Simulation summary

Q: What does DFT (LDA) give for the (110) surface of InSnBi in F-43m (10.3 Å film)?
A: The vacuum work function is 4.17 eV.

Q: What does DFT-r2SCAN give for the (110) facet of cubic GdHg in Pm-3m (7.8 Å film)?
A: The vacuum work function is 3.47 eV.

Q: What does WC give for the (100) surface of CaFe2SiP in I4mm (5.8 Å film)?
A: The vacuum work function is 3.53 eV.

Task: estimate the DFT-r2SCAN result for the (10-10) surface of Zr2V3Ir in P63/mmc (4.4 Å film).
Answer: vacuum work function 3.52 eV

Task: estimate the N12 result for the (100) facet of tetragonal YZnGa3 in I4mm (12.5 Å film).
Answer: vacuum work function 3.73 eV

Task: estimate the DFT-HSE06 result for the (10-10) surface of ScIrSn in P-62m (13.0 Å film).
Answer: vacuum work function 4.20 eV

Task: estimate the DFT-PBEsol result for the (100) facet of tetragonal LaPdGeP in P4/nmm (8.3 Å film).
Answer: vacuum work function 3.87 eV

Q: What does BEEF-vdW give for a film with its surfaces parallel to the (10-11) planes of Ti4Mo3 (about 11 Å thick ({433} on the underlying cubic axes))?
A: The vacuum work function is 3.41 eV.

Q: What does DFT-HSE06 give for the (110) surface of RuNi4 in I4/m (4.0 Å film)?
A: The vacuum work function is 4.69 eV.

Task: estimate the DFT-HSE06 result for the (11-20) facet of rhombohedral RuNiCu2 in R3m (6.4 Å film) (remark: doubtful: the cells may be in different spin or electronic states, so their differences needn't come from the stated change).
Answer: vacuum work function 4.36 eV

Q: What does DFT-r2SCAN give for a (111) film of Y6Al2C (about 11 Å thick (on the ordered crystal's own axes), with In for the outermost Al)?
A: The vacuum work function is 3.63 eV.

Q: What does DFT-r2SCAN give for the (010) facet of orthorhombic GdRu2B2 in Fddd (4.4 Å film)?
A: The vacuum work function is 3.92 eV.